Task: estimate the r²SCAN+D3(BJ) result for tetragonal BiOS<sub>2</sub>Sb in P4/nmm (biaxially strained by +1.5% in the (001) plane).
Answer: lowest optical phonon at the zone centre (negative if imaginary) -176.4 cm⁻¹

Task: estimate the PBEsol result for tetragonal Al<sub>2</sub>NiPt in P4/mmm.
Answer: lowest optical phonon at the zone centre (negative if imaginary) 111.4 cm⁻¹